Calculated properties

- Sr2SCl2 (space group R-3m): HSE06+D3 theoretical Eg (direct) 5.22 eV, theoretical electronic band gap Eg with SOC included 4.82 eV, calculated density 3.23 g/cm^3, E_compound − E_competing phases 73 meV atom⁻¹
- double perovskite Ba2NiMoO6 (space group Fm-3m): r2SCAN+U theoretical Eg (direct) 2.83 eV, theoretical electronic band gap Eg with SOC included 2.74 eV
- K5V3F14 (space group P4/mnc): r2SCAN+U theoretical Eg (direct) 1.56 eV
- TeF6 (space group Pnma): r2SCAN+rVV10 theoretical Eg (direct) 5.60 eV
- In₃CuSb₂Te₂ (space group P4̄m2): HSE06 theoretical Eg (direct) 0.49 eV
- NH₃ (space group P2₁2₁2₁): HSE06 theoretical Eg (direct) 6.19 eV
- AlHg₂CuS₄ (space group I4̄): HSEsol theoretical Eg (direct) 1.38 eV, theoretical electronic band gap Eg with SOC included 1.37 eV, calculated density 6.06 g/cm^3, E_compound − E_competing phases 5 meV atom⁻¹
- Ge₂Te₃ (space group R3̄): HSE06 theoretical Eg (direct) 0.82 eV
- defect chalcopyrite ZnGa2Se4 (space group I-4): HSE06 theoretical Eg (direct) 2.49 eV, calculated density 5.04 g/cm^3, E_compound − E_competing phases -26 meV atom⁻¹ [lab value: band gap = 2.2 eV (defect chalcopyrite, 298 K, approximate), density = 5.21 g/cm³ (defect chalcopyrite, structure type marked uncertain)]
- Zn₃Se₂S (space group Cc): HSE06 theoretical Eg (direct) 2.74 eV, theoretical electronic band gap Eg with SOC included 2.64 eV
- RhHoSr₃O₆ (space group R3̄c): HSE06 (remark: 4f levels left out) theoretical Eg (direct) 4.18 eV
- orthorhombic SiAs₂: optB86b-vdW theoretical Eg (direct) 0.94 eV, theoretical electronic band gap Eg with SOC included 0.82 eV
- In₂Ge₂O₇ (space group P2₁/c): HSE06 theoretical Eg (direct) 3.77 eV [lab value: In2Ge2O7 (C2/m): band gap = 4.43 eV]
- MgBe2Te3 (space group Cmc21): HSE06 theoretical Eg (direct) 3.35 eV, calculated density 4.59 g/cm^3, E_compound − E_competing phases 34 meV atom⁻¹
- Eu₂SbI (space group R3̄m): HSE06 theoretical Eg (direct) 1.52 eV
- Al5As3S3 (space group Cm): HSE06 theoretical Eg (direct) 2.54 eV
- InCuSiTe₄ (space group I4̄): HSE06 theoretical Eg (direct) 1.90 eV
- MgAg₂GeSe₄ (space group I4̄): HSE06 theoretical Eg (direct) 1.56 eV
- Ga₂SrO₄ (space group P2₁/c): HSE06 theoretical Eg (direct) 4.93 eV, theoretical electronic band gap Eg with SOC included 4.93 eV [lab value: Ga2SrO4 (phase not stated): optical gap = 4.7 eV (optical absorption)]
- pyrochlore Pt₂Sm₂O₇: HSE06 (remark: 4f levels left out) theoretical Eg (direct) 3.31 eV
- In4Sb2S9 (space group P-3c1): HSE06 theoretical Eg (direct) 1.53 eV
- Al₄CdSb₄S (space group I4̄): HSE06 theoretical Eg (direct) 1.71 eV
- MgZnTeSe (space group R3m): HSE06 theoretical Eg (direct) 2.48 eV
- CdSiP₂ chalcopyrite: HSE06 theoretical Eg (direct) 2.02 eV, theoretical electronic band gap Eg with SOC included 2.02 eV, calculated density 3.96 g/cm^3, E_compound − E_competing phases -102 meV atom⁻¹ [lab value: smallest direct gap = 2.71 eV (300 K, reflectance spectra), band gap = 2.2 eV (chalcopyrite, 0 K), density = 4 g/cm³ (chalcopyrite)]